According to AMSET in r2SCAN with spin-orbit coupling, TlRa2NbO6 (space group Fm-3m) (temperature: 300, carriers: electrons, doping: 19) has an AMSET-calculated electron mobility μ_e at 300 K of 104 cm² V⁻¹ s⁻¹ and a thermoelectric power from AMSET for 10¹⁹ electrons/cm³ at 300 K of -193 μV/K.
At the AMSET (r2SCAN's bands fitted to HSE06's, with spin-orbit coupling) level, ordered Hg0.2Zn0.8Te (space group I-4, no. 82) (temperature: 300, bands: hse06, carriers: electrons, doping: 19) shows an AMSET-calculated electron mobility μ_e at 300 K of 594 cm² V⁻¹ s⁻¹, an AMSET electron mobility along the second-best axis at 300 K of 590 cm² V⁻¹ s⁻¹, a polar optical phonon (POP) fraction of intrinsic electron scattering at 300 K of 97 %, an electron POP scattering rate at 300 K (undoped crystal) of 26.3 per ps, an electron mobility at n = 10¹⁹ cm⁻³ and 300 K (AMSET) of 629 cm² V⁻¹ s⁻¹ and an electrical conductivity σ calculated with AMSET for 10¹⁹ cm⁻³ electron doping at 300 K of 1007 S/cm.
According to AMSET (r2SCAN's bands fitted to HSE06's, with spin-orbit coupling), Bi2S3 (space group P-3m1, no. 164) (temperature: 300, bands: hse06, carriers: electrons, doping: 19) has an AMSET-calculated electron mobility μ_e at 300 K of 86 cm² V⁻¹ s⁻¹, an AMSET electron mobility along the second-best axis at 300 K of 126 cm² V⁻¹ s⁻¹, a polar optical phonon (POP) fraction of intrinsic electron scattering at 300 K of 95 %, an electron POP scattering rate at 300 K (undoped crystal) of 64.2 per ps, an electrical conductivity σ calculated with AMSET for 10¹⁹ cm⁻³ electron doping at 300 K of 194 S/cm and a thermoelectric power from AMSET for 10¹⁹ electrons/cm³ at 300 K of -198 μV/K. As measured, Bi2S3 (orthorhombic, Pnma) has an electron mobility of 200 cm²/(V s).
At the AMSET (r2SCAN's bands fitted to HSE06's, with spin-orbit coupling) level, Rb2CaBiI (space group P4/nmm, no. 129) (temperature: 300, bands: hse06, carriers: electrons, doping: 19) shows an AMSET-calculated electron mobility μ_e at 300 K of 39 cm² V⁻¹ s⁻¹, an AMSET electron mobility along the second-best axis at 300 K of 43 cm² V⁻¹ s⁻¹, a polar optical phonon (POP) fraction of intrinsic electron scattering at 300 K of 100 %, an electron POP scattering rate at 300 K (undoped crystal) of 191.6 per ps, an electron mobility at n = 10¹⁹ cm⁻³ and 300 K (AMSET) of 126 cm² V⁻¹ s⁻¹ and an electrical conductivity σ calculated with AMSET for 10¹⁹ cm⁻³ electron doping at 300 K of 201 S/cm.
At the AMSET (r2SCAN's bands fitted to HSE06's, with spin-orbit coupling) level, ordered BaHg0.5Cd0.5Te2 (space group P2_1/m, no. 11) (temperature: 300, bands: hse06, carriers: electrons, doping: 19) shows an AMSET-calculated electron mobility μ_e at 300 K of 36 cm² V⁻¹ s⁻¹, an AMSET electron mobility along the second-best axis at 300 K of 14 cm² V⁻¹ s⁻¹, a polar optical phonon (POP) fraction of intrinsic electron scattering at 300 K of 98 %, an electron POP scattering rate at 300 K (undoped crystal) of 145.4 per ps, an electron mobility at n = 10¹⁹ cm⁻³ and 300 K (AMSET) of 76 cm² V⁻¹ s⁻¹ and an electrical conductivity σ calculated with AMSET for 10¹⁹ cm⁻³ electron doping at 300 K of 122 S/cm.
At the AMSET (r2SCAN's bands fitted to HSE06's, with spin-orbit coupling) level, Be2GeO4 (space group P-1, no. 2) (temperature: 300, bands: hse06, carriers: electrons, doping: 19) shows an AMSET-calculated electron mobility μ_e at 300 K of 148 cm² V⁻¹ s⁻¹, an AMSET electron mobility along the second-best axis at 300 K of 148 cm² V⁻¹ s⁻¹, a polar optical phonon (POP) fraction of intrinsic electron scattering at 300 K of 94 %, an electron POP scattering rate at 300 K (undoped crystal) of 22.7 per ps, an electron mobility at n = 10¹⁹ cm⁻³ and 300 K (AMSET) of 64 cm² V⁻¹ s⁻¹ and an electrical conductivity σ calculated with AMSET for 10¹⁹ cm⁻³ electron doping at 300 K of 103 S/cm.
According to AMSET in r2SCAN with spin-orbit coupling, Y3InSb4O16 (space group P2, no. 3) (temperature: 300, carriers: electrons, doping: 19) has an AMSET-calculated electron mobility μ_e at 300 K of 79 cm² V⁻¹ s⁻¹ and a thermoelectric power from AMSET for 10¹⁹ electrons/cm³ at 300 K of -146 μV/K.
According to AMSET in r2SCAN, wurtzite BeS (temperature: 300, carriers: electrons, doping: 19) has an AMSET-calculated electron mobility μ_e at 300 K of 541 cm² V⁻¹ s⁻¹, a thermoelectric power from AMSET for 10¹⁹ electrons/cm³ at 300 K of -241 μV/K and a (S²σ)_max (n-type, T = 300 K, AMSET) of 13.1 μW/(cm K²).
At the AMSET in r2SCAN with spin-orbit coupling level, Li2Hg2Te3 (space group Imm2, no. 44) (temperature: 300, carriers: electrons, doping: 19) shows an AMSET-calculated electron mobility μ_e at 300 K of 289 cm² V⁻¹ s⁻¹, a thermoelectric power from AMSET for 10¹⁹ electrons/cm³ at 300 K of -78 μV/K and a (S²σ)_max (n-type, T = 300 K, AMSET) of 4.9 μW/(cm K²).
At the AMSET (r2SCAN's bands fitted to HSE06's, with spin-orbit coupling) level, Mg2GeO4 (space group P4122) (temperature: 300, bands: hse06, carriers: electrons, doping: 19) shows an AMSET-calculated electron mobility μ_e at 300 K of 249 cm² V⁻¹ s⁻¹, an AMSET electron mobility along the second-best axis at 300 K of 253 cm² V⁻¹ s⁻¹, a polar optical phonon (POP) fraction of intrinsic electron scattering at 300 K of 93 %, an electron POP scattering rate at 300 K (undoped crystal) of 18.0 per ps, an electron mobility at n = 10¹⁹ cm⁻³ and 300 K (AMSET) of 112 cm² V⁻¹ s⁻¹ and an electrical conductivity σ calculated with AMSET for 10¹⁹ cm⁻³ electron doping at 300 K of 179 S/cm.
At the AMSET in r2SCAN with spin-orbit coupling level, ilmenite-type CaSnO3 (temperature: 300, carriers: electrons, doping: 19) shows an AMSET-calculated electron mobility μ_e at 300 K of 116 cm² V⁻¹ s⁻¹, a thermoelectric power from AMSET for 10¹⁹ electrons/cm³ at 300 K of -152 μV/K and a (S²σ)_max (n-type, T = 300 K, AMSET) of 3.5 μW/(cm K²). When CaSnO3 (Pnma) is measured, the electron mobility is 42 cm²/(V s) (film, 3.3e+19 carriers per cm³, 298 K, La-doped n-type, epitaxial, maximum value).
At the AMSET (r2SCAN's bands fitted to HSE06's, with spin-orbit coupling) level, BaCdAsI (space group P-3m1) (temperature: 300, bands: hse06, carriers: electrons, doping: 19) shows an AMSET-calculated electron mobility μ_e at 300 K of 168 cm² V⁻¹ s⁻¹, an AMSET electron mobility along the second-best axis at 300 K of 252 cm² V⁻¹ s⁻¹, a polar optical phonon (POP) fraction of intrinsic electron scattering at 300 K of 96 %, an electron POP scattering rate at 300 K (undoped crystal) of 58.3 per ps, an electron mobility at n = 10¹⁹ cm⁻³ and 300 K (AMSET) of 240 cm² V⁻¹ s⁻¹ and an electrical conductivity σ calculated with AMSET for 10¹⁹ cm⁻³ electron doping at 300 K of 384 S/cm.
At the AMSET in r2SCAN with spin-orbit coupling level, SnGe2O6 (space group P-31m, no. 162) (temperature: 300, carriers: electrons, doping: 19) shows an AMSET-calculated electron mobility μ_e at 300 K of 339 cm² V⁻¹ s⁻¹, a thermoelectric power from AMSET for 10¹⁹ electrons/cm³ at 300 K of -105 μV/K and a (S²σ)_max (n-type, T = 300 K, AMSET) of 3.6 μW/(cm K²).
At the AMSET in r2SCAN with spin-orbit coupling level, CaMgSn2O6 (space group R3, no. 146) (temperature: 300, carriers: electrons, doping: 19) shows an AMSET-calculated electron mobility μ_e at 300 K of 156 cm² V⁻¹ s⁻¹, a thermoelectric power from AMSET for 10¹⁹ electrons/cm³ at 300 K of -139 μV/K and a (S²σ)_max (n-type, T = 300 K, AMSET) of 3.6 μW/(cm K²).